compound & space group & case & theory & remark & result \\
\hline
Bi2Sb2S3Te3 & - & neutral S vacancy (next to 1 Bi and 2 Sb) in a sheet, 20-atom cell & HSE06 hybrid DFT & - & calculated energy gap between occupied and unoccupied states 0.580 eV \\
trigonal Cd1 Hg1 Te2 & P3m1 & thallium on the mercury site, 1-in-9 replacement & r²SCAN+D3(BJ)-ATM & - & calculated energy gap between occupied and unoccupied states 0.000 eV \\
monoclinic Ag1 Er1 O8 W2 & C2/m & - & TASK & - & calculated energy gap between occupied and unoccupied states 2.221 eV \\
SnGe2C & P-6m2 & neutral Sn vacancy, 32-atom cell & DFT-LDA & doubtful: the moment doesn't fit the electron count, so bands are partly filled on this k-mesh & calculated energy gap between occupied and unoccupied states 0.000 eV \\
CrAl & Pnma & neutral Cr vacancy (next to 10 Al and 4 Cr), 32-atom cell & MN12-SX & doubtful & calculated energy gap between occupied and unoccupied states 0.000 eV; net μ$_{spin}$ per cell 2 μB; max. atomic spin moment m$_{s}$ 3.221 μB \\
2H-WS$_{2}$ & - & lead on the tungsten site, 1-in-8 replacement & mBEEF & doubtful: the moment doesn't fit the electron count, so bands are partly filled on this k-mesh & calculated energy gap between occupied and unoccupied states 0.000 eV \\
monoclinic As1 Ca2 Ga1 Ge1 & P2$_{1}$/m & phosphorus on the germanium site, 1-in-6 replacement & r2SCAN meta-GGA & - & calculated energy gap between occupied and unoccupied states 0.000 eV \\
tetragonal Ba1 Nb2 O6 Ti2 & P4/mmm & - & HSEsol & - & calculated energy gap between occupied and unoccupied states 0.059 eV \\
sulphotsumoite (Bi$_{3}$Te$_{2}$S) & - & cadmium on the bismuth site (next to 6 Te), dopant: Cd, 16.7% & DFT-LDA & - & calculated energy gap between occupied and unoccupied states 0.000 eV \\
Mg2Cd2Se3Te & Cm & neutral Cd interstitial, 32-atom cell & B3LYP & - & calculated energy gap between occupied and unoccupied states 1.329 eV \\
tetragonal Mn1 Sb2 Yb1 & P4/nmm & iron on the manganese site, 1-in-8 replacement & HSE06 hybrid DFT & 4f levels left out & calculated energy gap between occupied and unoccupied states 0.000 eV \\
hexagonal Au1 La1 Sb1 & P6$_{3}$/mmc & bismuth on the antimony site, 1-in-12 replacement & HSE06 hybrid DFT & - & calculated energy gap between occupied and unoccupied states 0.000 eV \\
orthorhombic Hg1 Pb7 Te8 & Pmmm & antimony on the lead site (site 2 of 4), 1-in-14 replacement & r2SCAN meta-GGA & - & calculated energy gap between occupied and unoccupied states 0.000 eV \\
orthorhombic Cs1 I5 Rb4 & Immm & selenium on the iodine site (site 1 of 3), 1-in-15 replacement & DSH & - & calculated energy gap between occupied and unoccupied states 3.823 eV; net μ$_{spin}$ per cell 1 μB; max. atomic spin moment m$_{s}$ 0.878 μB \\
trigonal Hf2 Se1 Te3 & P$\bar{3}$m1 & - & HSE06+D3(BJ) & - & calculated energy gap between occupied and unoccupied states 0.065 eV \\
beta-MoSi$_{2}$ & - & sodium on the silicon site, 1-in-18 replacement & HSE06 hybrid DFT & - & calculated energy gap between occupied and unoccupied states 0.000 eV \\
monoclinic Bi1 In2 La1 Te4 & P2/m & titanium on the bismuth site, 1-in-4 replacement & GGA-PBEsol & - & calculated energy gap between occupied and unoccupied states 0.000 eV \\
cubic As1 Co1 Te1 & P2$_{1}$3 & - & HLE17 & - & calculated energy gap between occupied and unoccupied states 0.174 eV \\
orthorhombic Hf1 Pd1 Si1 & Pnma & zirconium on the hafnium site, 1-in-16 replacement & HISS & - & calculated energy gap between occupied and unoccupied states 0.000 eV \\
BaPt & P63/mmc & - & rSCAN & - & calculated energy gap between occupied and unoccupied states 0.000 eV \\
cubic N1 Ta3 Zn2 & P4$_{1}$32 & niobium on the tantalum site, 1-in-12 replacement & r²SCAN+SOC & - & calculated energy gap between occupied and unoccupied states 0.000 eV \\
SrSn2 & P-3m1 & - & HSE06 hybrid DFT & - & calculated energy gap between occupied and unoccupied states 0.000 eV \\
CuInGeO4 & Cc & Ga substituting for Ge, 1 in 4 & vdW-DF2 & - & calculated energy gap between occupied and unoccupied states 0.000 eV \\
orthorhombic Pb4 S2 Se1 Te1 & Pmm2 & antimony on the tellurium site, 1-in-4 replacement & HSE06 hybrid DFT & - & calculated energy gap between occupied and unoccupied states 0.000 eV \\